Crystal  Space group  Case  Functional  Remark  Result
Ge0.929Hf0.071O2  P42/mnm  random alloy  r2SCAN meta-GGA  -  ΔE_mix 24.5 meV/atom; Ω (regular solution model) 1.107 eV per shared site; crystallographic density Dx 6.51 g cm⁻³; (V − V_Vegard)/V_Vegard 0.3 %
cubic SrY₂O₄  Fd3̄m  Sr-on-Y antisite defect (Sr_Y), in the growth that favours it most  r2SCAN with HSE06 band edges  further charges may be stable  E_form at the VBM (q = +1) 2.58 eV; E_form at the VBM (q = 0) 1.74 eV; E_form at the VBM (q = -1) 2.65 eV
cubic RhSbSe  P2₁3  -  r2SCAN with HSE06 band edges  -  p-type doping limit above the VBM -0.21 eV; n-type doping limit below the CBM -0.67 eV
ScMn2  Cmcm  (001) surface, ending in Mn over Sc  r2SCAN meta-GGA  -  work function φ 3.35 eV
monoclinic Cs₃Tb₂DyS₆  C2/m  vacancy on the Cs sublattice (V_Cs), site 4g at 0 0.33 0  r2SCAN+rVV10 with HSE06 band edges  further charges may be stable; 4f levels left out  (-/0) level relative to the valence band maximum 0.35 eV; (-/0) level's depth below the conduction band minimum 2.64 eV
ZrO₂  -  Fᵢ migration, tetragonal, singly negative  RPA+ on HSE06's orbitals  With this defect the whole of the smaller supercell can distort from the tetragonal structure, and fall in r2SCAN by 0.4 eV; this method missed its lab check  3D migration barrier 1.34 eV
full-Heusler Ni2HfSn  Fm-3m  (100) surface, ending in 2 Ni over HfSn  r2SCAN meta-GGA  -  work function φ 4.43 eV
La2MnVO6  P21/c  (001) surface, ending in La2O2 over 2 O, from the bulk band edges  r2SCAN+U  -  electron affinity (EA) 1.65 eV